Calculated properties

formula & space group & method & Debye temperature (elastic) [K] \\
\hline
Cd$_3$HgZn$_3$S$_7$ & R3m & DFT-PBEsol & 246.5 \\
Sr$_2$LuBiO$_6$ & C2/m & DFT-PBEsol & 400.6 \\
Mg2Cd5Te7 & Imm2 & DFT-PBEsol & 164.3 \\
IrNi & P4/mmm & DFT-PBEsol & 423.0 \\
CuAlW$_2$O$_8$ & C2/c & PET-MAD-S 1.6 (machine-learned potential) & 435.6 \\
Ni$_2$VPO$_7$ & Cm & DFT-PBEsol & 553.3 \\
AlB$_4$N$_5$ & I$\bar{4}$m2 & DFT-PBEsol & 1530 \\
ordered CdBeS$_{0.5}$Se$_{1.5}$ & P3m1 & DFT-PBEsol & 258.6 \\
Pd2AlSn3 & Pn-3m & DFT-PBEsol & 229.0 \\
KLiZnO$_2$ & P3m1 & DFT-PBEsol & 488.9 \\
ordered InBr$_{0.6}$I$_{0.4}$ & C2/m & PET-OMAD-S (machine-learned potential) & 97.36 \\
TaVS$_5$ & P$\bar{1}$ & DFT-r2SCAN & 351.9 \\